Computed values

Compound; Case; Functional; Remark; Quadrupole coupling C_Q of ⁷¹Ga [MHz]; Field-gradient asymmetry η
low-density a-InGaZnO4 model with ρ = 5.53 g·cm⁻³; "Ga atom (with a share of the trapped electrons; neighbours O at 1.84, 1.90 and 1.93 Å; nearest metal Zn at 2.34 Å; 1.7 Å from the defect) at an O vacancy (charge 0; the missing O was bonded to 2 Ga and 3 Zn; nearest metals Zn at 1.7 Å, Ga at 1.7 Å, Ga at 2.3 Å, Zn at 2.4 Å and Zn at 2.5 Å)"; HSE06 on r²SCAN geometries; "such values missed their lab check; a learned potential made the glass"; -11.3; 0.63